At the DFT-r2SCAN level, LiHg₂AlSe₄ (I4̄, #82) (+1% biaxial strain in the (110) plane) (remark: doubtful) shows a mean electronic relative permittivity of 6.935 and a long-wavelength refractive index (mean over directions) of 2.633.
According to DFT-r2SCAN, Zr₂Rh₂AsP (P4̄m2, #115) has a mean electronic relative permittivity of 15.07 and a long-wavelength refractive index (mean over directions) of 3.882.
At the DFT-PBEsol level, KTl₃F₄ (Pm, #6) shows a mean electronic relative permittivity of 3.949 and a long-wavelength refractive index (mean over directions) of 1.987.
At the DFT-PBEsol level, Sr₃SSe₂ (Immm, #71) shows a mean electronic relative permittivity of 5.216 and a long-wavelength refractive index (mean over directions) of 2.284.
According to DFT-PBEsol, Rb₂K₂BeAsP (R3m, #160) (-1% uniaxial strain along [11-20]) (remark: doubtful) has a mean electronic relative permittivity of 4.610 and a long-wavelength refractive index (mean over directions) of 2.147.
At the DFT-r2SCAN level, Y₄SiGe₃O₁₄ (Pm, #6) shows a mean electronic relative permittivity of 3.303 and a long-wavelength refractive index (mean over directions) of 1.817.
At the DFT-PBEsol level, Al₂NP (Pmc2₁, #26) (remark: doubtful) shows a mean electronic relative permittivity of 7.858 and a long-wavelength refractive index (mean over directions) of 2.803.
At the HLE16 level, Pb₃CdSeTe₃ (Amm2, #38) shows a mean electronic relative permittivity of 11.34 and a long-wavelength refractive index (mean over directions) of 3.367.
At the DFT-PBEsol level, Al2PAs (Pmn21) (remark: doubtful) shows a mean electronic relative permittivity of 8.900, a mean lattice thermal conductivity at 300 K of 37.46 W/(m K), a mean lattice thermal conductivity at 300 K with a single isotope of each element of 37.46 W/(m K) and a long-wavelength refractive index (mean over directions) of 2.983.
At the DFT-PBEsol level, Hg₂SiSeS₃ (P1, #1) (remark: doubtful) shows a mean electronic relative permittivity of 8.315 and a long-wavelength refractive index (mean over directions) of 2.884.
At the DFT-PBEsol level, FrZnI3 (P63/mmc) shows a mean electronic relative permittivity of 4.488 and a long-wavelength refractive index (mean over directions) of 2.119.
At the DFT-r2SCAN level, CsBrF2 (Pnnm) (at 6 GPa) shows a mean electronic relative permittivity of 2.812 and a long-wavelength refractive index (mean over directions) of 1.677.